DFT results

1. reaction Rh(acac)(cod)* → Rh(CH3C(O)CHC(CH2)O)(cod)* + H* on Rh(111) precovered with 5.7 CO per nm², 1.57 nm² cell, acac: acetylacetonate, cod: 1,5-cyclooctadiene: rev-vdW-DF2 dTS(C-H), breaking bond 1.44 Å, rigid-slab imaginary frequency at the first-order saddle point, given as a positive number 765 cm⁻¹, total net Bader charge of the adsorbed species in the TS geometry 0.22 e, zero-point energy contribution to the forward activation barrier -0.15 eV